Simulation summary

formula	space group	theory	remark	result	measured
hexagonal Mn2P	-	r2SCAN	-	modulus of elasticity in shear 87.4 GPa; Young's modulus 208 GPa; Poisson ratio 0.19; density ρ 6.27 g/cm³; bulk modulus 110 GPa; universal anisotropy 0.18	density 6.333 g/cm³ (X-ray)
PdCuZn2	Pmmn, orthorhombic	r2SCAN	-	avg. Bader charge (Pd) -0.62 e; avg. Bader charge (Cu) -0.01 e; avg. Bader charge (Zn) 0.32 e	-
HfMoSb4	Cm, monoclinic	r2SCAN	-	electric field gradient Vzz at Hf -9.40 ×10²¹ V/m²; Hf-site field-gradient asymmetry parameter 0.32; magnitude of e²qQ/h at the Hf site 766 MHz; highest NQR transition frequency for Hf 163 MHz; electric field gradient Vzz at Mo -8.02 ×10²¹ V/m²; Mo-site field-gradient asymmetry parameter 0.61	-
NaGe	C2/c, monoclinic	r2SCAN	-	average QTAIM atomic volume of Na 10.9 Å^3; average QTAIM atomic volume of Ge 38.4 Å^3	-
Sr2IrCuIn4	Amm2, orthorhombic	r2SCAN	metallic, and in good metals electrons carry most of the heat	Pugh's ductility index (B/G) 1.83; speed of sound (longitudinal) 3.48 km s⁻¹; shear wave velocity 1.96 km s⁻¹; average sound velocity 2.18 km s⁻¹; T_Debye 224 K; amorphous limit of the lattice thermal conductivity 0.49 W/mK	-
C6H6OS4	Cc, monoclinic	r²SCAN+rVV10 shifted to the HSE06 gap	-	long-wavelength index of refraction 1.92; optical permittivity ε_opt 3.67; RI at 589 nm 1.97; double refraction at long wavelengths 0.269; refractive-index anisotropy at 589 nm 0.303; Abbe no. 20	-
K2Na4Ge2O7	P21, monoclinic	r2SCAN	-	enthalpy of formation -1.90 eV per atom	-
K3CmSi2O7	P63/mmc, hexagonal	r²SCAN shifted to the HSE06 gap	-	photon energy at which the direct absorption coefficient reaches 1 μm⁻¹ 5.59 eV; calculated optical absorption onset relative to Eg 0.99 eV; photon energy at which the direct absorption coefficient reaches 10 μm⁻¹ 7.11 eV; direct absorption coefficient at 589 nm 0.00 per μm; limiting efficiency of a 0.5-micrometre-thick solar cell based on the direct absorption spectrum 0.0 %	-
Ba4RhCu	P2/m, monoclinic	r²SCAN+rVV10	-	elastic constant C46 -2.3 GPa	-
RbTaF6	R-3	r²SCAN shifted to the HSE06 gap	-	photon energy at which the direct absorption coefficient reaches 1 μm⁻¹ 8.71 eV; calculated optical absorption onset relative to Eg 0.07 eV; photon energy at which the direct absorption coefficient reaches 10 μm⁻¹ 8.78 eV; direct absorption coefficient at 589 nm 0.00 per μm; limiting efficiency of a 0.5-micrometre-thick solar cell based on the direct absorption spectrum 0.0 %	-
Sr3Mg7Zn4	C2/m, monoclinic	r2SCAN	-	average QTAIM atomic volume of Sr 21.8 Å^3; average QTAIM atomic volume of Mg 14.5 Å^3; average QTAIM atomic volume of Zn 46.4 Å^3	-
La2CuS4	P21/m, monoclinic	r2SCAN	-	La 5d PDOS at EF (states/eV/La atom) 0.011; La 4f PDOS at EF (states/eV/La atom) 0.013; Cu 3d PDOS at EF (states/eV/Cu atom) 0.10; S 3p PDOS at EF (states/eV/S atom) 0.11	-